r2SCAN-D4//ωB97X-D3(BJ) gives the gas-phase dissociative electron attachment e⁻ + Mo(CO)4(PMe3) → Mo(CO)3(PMe3)⁻ + CO (remark: not checked against measurements) a reaction threshold energy from thermochemistry at 0 K of 0.67 eV.
DD-RSH-CAM gives a H(O) center in LiNbO3-type lithium tantalate a r_min(H–Ta), charge state q = +1 of 2.04 Å, an off-centre displacement of the H atom at charge +1 of 0.07 Å, a r_min(H–Ta), charge state q = 0 of 1.97 Å and an off-centre displacement of the H atom at charge 0 of 0.05 Å.
r2SCAN + Boltzmann transport with a constant mean free path gives La2PI2 (No. 164) (relaxed using the r2SCAN functional) (remark: this method missed its lab check; without dispersion, so weakly bound layers or chains may lie too far apart; so anisotropic that a polycrystal's value can lie far from the mean; numerically unsure, as it hardly conducts in one direction) an ordinary low-field Hall coefficient RH for B ∥ a at 295 K (negative for electrons) of -5.41 ×10⁻¹⁰ m³/C, a normal Hall coefficient at 295 K in a weak magnetic field parallel to c (negative for n-type conduction) of -10.2 ×10⁻¹⁰ m³/C and a directional mean of the ordinary Hall coefficient for ωcτ ≪ 1 at 295 K (RH < 0 for electrons) of -7.00 ×10⁻¹⁰ m³/C.
rev-vdW-DF2 gives As in place of one Si atom 0.5 Å below the Si/Ti-terminated C54-TiSi2(131) surface (axes a < b < c) an As height above the topmost atoms of the clean surface of -0.34 Å, a shift of As from its lattice site of 0.21 Å, a minimum As–Ti interatomic distance of 2.56 Å, a minimum As–Si interatomic distance of 2.57 Å, an As Bader charge of -0.78 e and a largest host-lattice atomic displacement u_max of 0.17 Å.
PBEsol on rescaled r2SCAN geometries gives an extra Cl atom in amorphous MoN (in one cell, at the most stable site, with nearby atoms Mo 2.45, Mo 2.46, Mo 2.52, Mo 2.63, N 2.67, N 2.67 Å away, without zero-point energy) (remark: not checked against measurements; a most stable site has a host atom moved to another place, and a lower one may have been missed; a learned potential made the glass) an energy of solution per solute atom at the most favorable site with respect to gas-phase Cl2 of -0.43 eV.
RPBE//r2SCAN+rVV10 gives the reaction Cl* + H* → HCl(g) (recombinative desorption) at neighbouring atoms of two dimers in one row (Si-Cl and Si-H) on otherwise hydrogen-terminated Ge(001) 2x1 surface whose outermost substrate layer is Si (periodic surface cell, 2.56 nm²) (remark: r2SCAN+rVV10 missed its lab check on barriers; a state with two lone dangling bonds may have a lower, spin-polarized form; the saddle may be that of another motion) an activation energy of 2.61 eV, a reverse barrier from the adsorbed products of -0.04 eV and an energetic span of the reaction path, desorption included (largest rise from any state to a later one) of 2.72 eV.
HSE06 on r2SCAN geometries gives a Ga atom (with a share of the trapped electrons; neighbours O at 1.90, 1.90, 2.00 and 2.16 Å; nearest metal In at 2.65 Å; 3.3 Å from the defect) at interstitial H (charge -1; as a hydroxyl; nearest metals Ga at 2.5 Å, Ga at 2.5 Å, Ga at 2.5 Å, In at 2.5 Å and Ga at 3.1 Å) in amorphous In-Ga oxide (In:Ga = 1:1) (remark: such values missed their lab check; a learned potential made the glass; metals trap two of the electrons, and in HSE06 such forms are almost never as stable as charge +1; includes a lasting rearrangement of the glass) a gallium-71 quadrupolar coupling C_Q of 11.5 MHz and an electric-field-gradient (EFG) asymmetry η of 0.33.
RPBE on rescaled rev-vdW-DF2 geometries gives atomic carbon adsorbed on the Al–Ni-terminated (110) surface of NiAl (lowest-energy site at a coverage of 1.4 C/nm²) (remark: the same calculation in rev-vdW-DF2 missed its lab check on pure metals) an Ead for CH4(g) → C(ad) + 2 H2(g) (Ead < 0 exothermic) of 2.40 eV.
RPBE//rev-vdW-DF2 gives Ta(CH3NCH2)(N(CH3)2)4 adsorbed on Si-terminated TaSi2(10-12) (remark: the same calculation in rev-vdW-DF2 missed its lab check) a formation energy relative to Ta(s), CH4(g), NH3(g) and H2(g) of 12.83 eV.
a collision-limit estimate on CCSD(T)//PBE0-D3(BJ) predicts that the gas-phase reaction MgCp(OEt) → MgCp + OEt (remark: not checked against measurements) has a log10 of the upper limit to the high-pressure-limit rate constant (s⁻¹) at 200 °C of -26.3, a log10 of the upper limit to the high-pressure-limit rate constant (s⁻¹) at 300 °C of -18.5 and a log10 of the upper limit to the high-pressure-limit rate constant (s⁻¹) at 400 °C of -13.0.
r2SCAN + Boltzmann transport with a constant mean free path gives Be5Hf (No. 191) (relaxed using the r2SCAN functional) (remark: this method missed its lab check) an ordinary low-field Hall coefficient RH for B ∥ a at 295 K (negative for electrons) of 4.97 ×10⁻¹⁰ m³/C, a normal Hall coefficient at 295 K in a weak magnetic field parallel to c (negative for n-type conduction) of 6.35 ×10⁻¹⁰ m³/C and a directional mean of the ordinary Hall coefficient for ωcτ ≪ 1 at 295 K (RH < 0 for electrons) of 5.43 ×10⁻¹⁰ m³/C.
ωB97M-V//ωB97X-D3(BJ) predicts that gaseous Sn(SH) (name: (sulfanyl)tin) has a ground-state 2S + 1 value of 2.